* MgZn5Se4Te2 (P31m), (10-10) surface, 6.2 Å film: hybrid DFT (HSE06) E_vac − E_CBM 3.20 eV
* hexagonal BiSnAu₂ (P6̄m2), Pb_Bi defect, substitution level 1/8: DFT-PBEsol energy of substitution -0.01 eV
* hexagonal FeNbB₄ (P6/mmm), neutral V_Nb defect, simulation box of 24 atoms: HSEsol DOS within ~0.4 eV of EF 0.256 states/eV per atom
* LiScPdSn (F-43m), (110) surface, 9.1 Å film: DFT (LDA) (remark: doubtful: it includes the strain energy of another functional's geometry) surface formation energy 1.52 J m⁻²
* trigonal Mg₄Ra₄Sb₃PH₄ (P3m1): hybrid DFT (HSE06) atomic volume 26.0 Å3/atom
* Ti4N2PSb (P-6m2), neutral Sb vacancy, 32-atom cell: DFT-PBEsol DOS within ~0.4 eV of EF 0.540 states/eV per atom
* cubic In₄Au₃ (I4̄3d), Hg_Au defect, substitution level 1/12: hybrid DFT (HSE06) (remark: doubtful: it includes the strain energy of another functional's geometry) energy of substitution 0.47 eV
* tetragonal MoFr₂OCl₅ (I4mm), (100)-oriented surface, film thickness 7.3 Å: HSEsol highest spin magnetic moment among all atomic sites 0.477 μB
* rhombohedral HfZnN₂ (R3̄m), (101̄0)-oriented surface, film thickness 9.5 Å: DFT (r2SCAN) calculated bandgap 0.00 eV
* orthorhombic Zn₅Mg₂Te₇ (Imm2), Cu_Zn defect (site 2 of 3), substitution level 1/10: hybrid DFT (HSE06) (remark: doubtful: it includes the strain energy of another functional's geometry) energy of substitution 1.62 eV
* tetragonal Ga₂S₂Se (I4₁md), neutral V_S defect, 40-atom supercell, referenced to the pure elements: hybrid DFT (HSE06) E_f 2.53 eV
* RuIn2 (P4/mmm), neutral In vacancy, 24-atom cell, In-rich: DFT (r2SCAN) E_f 2.24 eV
* orthorhombic Ir₅Cr (Amm2), (110)-oriented surface, film thickness 3.4 Å: DFT-PBEsol mean nearest-neighbor separation 2.485 Å, slab thickness d between the centres of the outermost atoms 2.147 Å, minimum distance between any two atoms 2.306 Å
* InZrSc₂, slab model of the (100) surface, t_film ≈ 13 Å, surface ∥ parent {110}_tet, Er replacing the outermost Sc: DFT-PBEsol electron work function 3.23 eV
* orthorhombic ordered Hf₀.₅Ti₀.₅TaSi (Pmc2₁): r²SCAN+SOC ΔHf -0.70 eV/atom
* tetragonal NbTe₄ (P4/mcc), (100)-oriented surface, film thickness 6.5 Å: DFT-PBEsol surface formation energy 0.17 J m⁻²
* Zn₂AuLa₃, slab model of the (110) surface, film thickness ~8 Å: hybrid DFT (HSE06) DOS within ~0.2 eV of EF 0.840 states/eV per atom
* monoclinic SnC₂O₄ (C2/c), B_C defect, substitution level 1/12: DFT (r2SCAN) (remark: doubtful: it includes the strain energy of another functional's geometry) energy of substitution -0.71 eV
* trigonal RhRb₂F₆ (P3̄m1), (112̄0)-oriented surface, film thickness 5.9 Å: WC (remark: doubtful: it includes the strain energy of another functional's geometry) surface formation energy 0.34 J m⁻²
* monoclinic ordered PtS₁.₅Se₀.₅ (P2/m), atomically thin sheet, 2 monolayers: HSE06+D3 energy of cleavage 0.36 J m⁻²
* monoclinic InPd₄Pt₂ (C2/m), (100)-oriented surface, film thickness 8.6 Å: DFT (r2SCAN) mean nearest-neighbor separation 2.704 Å, slab thickness d between the centres of the outermost atoms 7.806 Å, minimum distance between any two atoms 2.680 Å
* hexagonal Sn₂GaLa₆ (P6̄2m), (101̄0)-oriented surface, film thickness 14.1 Å: hybrid DFT (HSE06) electron work function 2.53 eV
* monoclinic In₄SiS₄ (Cc): r²SCAN-L calculated largest gap near EF 0.726 eV, calculated energy separation between the highest filled and lowest empty states 0.726 eV
* trigonal ordered Ga₀.₂₅Al₀.₇₅As₀.₇₅Sb₀.₂₅ (P3m1), (112̄0)-oriented surface, film thickness 4.1 Å: MS-PBEl E_vac − E_CBM 3.58 eV
* cubic NiIrSi (F4̄3m), (110)-oriented surface, film thickness 11.5 Å: DFT (r2SCAN) mean nearest-neighbor separation 2.336 Å, slab thickness d between the centres of the outermost atoms 9.613 Å, minimum distance between any two atoms 2.314 Å
* HfTi2O (Cmmm), (100) surface, 11.4 Å film: HSEsol+SOC calculated bandgap 0.00 eV
* tetragonal Ga₁₀PdLa₂ (I4/mmm), (101)-oriented surface, film thickness 12.9 Å: hybrid DFT (HSE06) calculated bandgap 0.00 eV
* rhombohedral NiBa₃O₄ (R3̄c), Ga_Ni defect, substitution level 1/4: WC net spin magnetic moment per cell 5 μB, highest spin magnetic moment among all atomic sites 1.167 μB
* hexagonal Zn₃Mo (P6₃/mmc), (0001)-oriented surface, film thickness 6.6 Å: MACE-MPA-0 (machine-learned potential) surface formation energy 1.33 J m⁻²
* monoclinic FeMoCr₂Ta₂ (C2/m): DFT (r2SCAN) (remark: doubtful) ΔE_mix vs. R3̄m Ta₂Cr₃Fe and R3̄m Ta₂Mo₃Fe 15.26 meV/atom
* monoclinic In₂Cu₇FeMg₂ (Pm), two widely spaced dopants: DFT (LDA) DOS within ~0.4 eV of EF 0.609 states/eV per atom, spin polarization around the Fermi energy -28.78 %, net spin magnetic moment per cell 4.504 μB, highest spin magnetic moment among all atomic sites 2.242 μB
* Sc2ZrGaN (P4/mmm), neutral Sc vacancy, 30-atom cell: hybrid DFT (HSE06) DOS within ~0.4 eV of EF 0.376 states/eV per atom